DFT results

[HSE06 on r²SCAN geometries] amorphous phase of In-Ga-Zn-O with 4:2:3 cation stoichiometry, In atom (bonded to 6 O; 3.02 Å from the defect) at interstitial H (charge -1; as a hydroxyl; nearest metals Zn at 2.4 Å, In at 2.6 Å, In at 2.6 Å, In at 3.0 Å and In at 3.0 Å) (remark: such values missed their lab check, which had only other elements; a learned potential made the glass; it may ionize in a larger cell; metals trap two of the electrons, and in HSE06 such forms are almost never as stable as charge +1; includes a lasting rearrangement of the glass; the sign means little, as η is near 1): quadrupole coupling C_Q of ¹¹⁵In = 57 MHz
[LAK on r²SCAN geometries] a-In-Ga-O (cation ratio In:Ga = 1:1), In atom (bonded to 6 O at 2.08 to 2.42 Å), pristine, quenched model 4 (remark: such values missed their lab check, which had only other elements; a learned potential made the glass): quadrupole coupling C_Q of ¹¹⁵In = -267 MHz
[HSE06 on r²SCAN geometries] amorphous phase of In-Ga-Zn-O with 3:1:2 cation stoichiometry, In atom (bonded to 5 O; to 6 O without the defect; 2.46 Å from the defect) at an O vacancy holding one H (charge +1; as H on metal; the missing O was bonded to 3 In and 1 Zn; nearest metals Zn at 1.7 Å, In at 2.2 Å, In at 2.5 Å, In at 2.6 Å and In at 3.4 Å) (remark: such values missed their lab check, which had only other elements; a learned potential made the glass; includes a lasting rearrangement of the glass): quadrupole coupling C_Q of ¹¹⁵In = 209 MHz
[HSE06 on r²SCAN geometries] amorphous In2O3, In atom (bonded to 6 O; to 5 O without the defect; 3.32 Å from the defect) at interstitial H (charge -1; as a hydroxyl; nearest metals In at 2.6 Å, In at 2.7 Å, In at 2.8 Å, In at 2.8 Å and In at 3.1 Å) (remark: such values missed their lab check, which had only other elements; a learned potential made the glass; it may ionize in a larger cell; metals trap two of the electrons, and in HSE06 such forms are almost never as stable as charge +1; includes a lasting rearrangement of the glass): quadrupole coupling C_Q of ¹¹⁵In = -199 MHz
[HSE06 on r²SCAN geometries] amorphous phase of In-Ga-Zn-O with 2:1:1 cation stoichiometry, In atom (bonded to 5 O; 3.72 Å from the defect) at an O vacancy holding one H (charge -1; as H on metal; the missing O was bonded to 2 Ga and 1 Zn; nearest metals Ga at 1.7 Å, Ga at 1.9 Å, Zn at 2.4 Å, Ga at 2.6 Å and Ga at 3.7 Å) (remark: such values missed their lab check, which had only other elements; a learned potential made the glass; the structure isn't a minimum in HSE06; metals trap two of the electrons, and in HSE06 such forms are almost never as stable as charge +1; the sign means little, as η is near 1): quadrupole coupling C_Q of ¹¹⁵In = 195 MHz
[LAK on r²SCAN geometries] InGaZnO4 (amorphous, low density, 4.75 g/cm³), In atom (bonded to 5 O at 2.08 to 2.31 Å), pristine, quenched model 1 (remark: such values missed their lab check, which had only other elements; a learned potential made the glass): quadrupole coupling C_Q of ¹¹⁵In = -178 MHz
[r²SCAN with semicore states] a-In-Ga-O (cation ratio In:Ga = 3:1), In atom (bonded to 6 O at 2.15 to 2.47 Å), pristine, quenched model 1 (remark: such values missed their lab check, which had only other elements; a learned potential made the glass): quadrupole coupling C_Q of ¹¹⁵In = 231 MHz
[LAK on r²SCAN geometries] amorphous In-Ga-Zn oxide (In:Ga:Zn = 2:3:1), In atom (bonded to 6 O at 2.03 to 2.62 Å), defect-free, quenched sample 2 (remark: such values missed their lab check, which had only other elements; a learned potential made the glass): quadrupole coupling C_Q of ¹¹⁵In = -260 MHz
[r2SCAN] amorphous phase of In-Ga-Zn-O with 1:2:1 cation stoichiometry, In atom (bonded to 5 O; 3.73 Å from the defect) at an O vacancy holding two H (charge 0; as two H on metals; the missing O was bonded to 1 Ga and 3 Zn; nearest metals Zn at 1.7 Å, Zn at 1.9 Å, Zn at 1.9 Å, Ga at 2.4 Å and In at 3.5 Å) (remark: such values missed their lab check, which had only other elements; a learned potential made the glass; includes a lasting rearrangement of the glass): quadrupole coupling C_Q of ¹¹⁵In = 116 MHz, field-gradient asymmetry η = 0.87
[r2SCAN] amorphous In-Ga-Zn oxide (In:Ga:Zn = 5:1:3), In atom (bonded to 5 O; 3.89 Å from the defect) at an O vacancy holding two H (charge 0; as two H on metals; the missing O was bonded to 3 In and 1 Zn; nearest metals In at 2.0 Å, In at 2.5 Å, Zn at 2.5 Å, In at 2.7 Å and In at 2.8 Å) (remark: such values missed their lab check, which had only other elements; a learned potential made the glass; includes a lasting rearrangement of the glass): quadrupole coupling C_Q of ¹¹⁵In = 237 MHz, field-gradient asymmetry η = 0.21
[LAK on r²SCAN geometries] amorphous In-Ga-Zn oxide (In:Ga:Zn = 1:1:4), In atom (bonded to 6 O; 3.86 Å from the defect) at interstitial H (charge -1; as H on metal; nearest metals In at 1.8 Å, Ga at 2.4 Å, Zn at 2.6 Å, Zn at 2.7 Å and Ga at 3.3 Å) (remark: such values missed their lab check, which had only other elements; a learned potential made the glass; usually not the lowest form at this charge): quadrupole coupling C_Q of ¹¹⁵In = 89 MHz
[LAK on r²SCAN geometries] amorphous phase of In-Ga-Zn-O with 2:1:2 cation stoichiometry, In atom (bonded to 6 O; to 5 O without the defect; 3.41 Å from the defect) at interstitial H (charge +1; as a hydroxyl; nearest metals Ga at 2.3 Å, Ga at 2.5 Å, Zn at 2.7 Å, Ga at 3.3 Å and In at 3.3 Å) (remark: such values missed their lab check, which had only other elements; a learned potential made the glass; includes a lasting rearrangement of the glass): quadrupole coupling C_Q of ¹¹⁵In = -241 MHz
[LAK on r²SCAN geometries] amorphous phase of In-Ga-Zn-O with 1:3:6 cation stoichiometry, In atom (bonded to 6 O; 3.67 Å from the defect) at interstitial H (charge -1; as H on metal; nearest metals Zn at 1.7 Å, Zn at 1.7 Å, Zn at 2.9 Å, Ga at 3.0 Å and Zn at 3.3 Å) (remark: such values missed their lab check, which had only other elements; a learned potential made the glass; usually not the lowest form at this charge; includes a lasting rearrangement of the glass; the sign means little, as η is near 1): quadrupole coupling C_Q of ¹¹⁵In = 59 MHz
[HSE06 on r²SCAN geometries] a-In-Zn-O (cation ratio In:Zn = 2:1), In atom (bonded to 5 O at 2.01 to 2.27 Å), pristine, quenched model 1 (remark: such values missed their lab check, which had only other elements; a learned potential made the glass): quadrupole coupling C_Q of ¹¹⁵In = -276 MHz
[HSE06 on r²SCAN geometries] amorphous phase of In-Ga-Zn-O with 5:1:6 cation stoichiometry, In atom (bonded to 5 O at 2.08 to 2.17 Å), pristine, quenched model 4 (remark: such values missed their lab check, which had only other elements; a learned potential made the glass): quadrupole coupling C_Q of ¹¹⁵In = 122 MHz
[LAK on r²SCAN geometries] a-In-Zn-O (cation ratio In:Zn = 1:1), In atom (bonded to 5 O; to 6 O without the defect; 2.49 Å from the defect) at an O vacancy (charge +2; the missing O was bonded to 1 In and 3 Zn; nearest metals Zn at 2.3 Å, Zn at 2.3 Å, Zn at 2.5 Å, In at 2.5 Å and Zn at 3.0 Å) (remark: such values missed their lab check, which had only other elements; a learned potential made the glass): quadrupole coupling C_Q of ¹¹⁵In = -162 MHz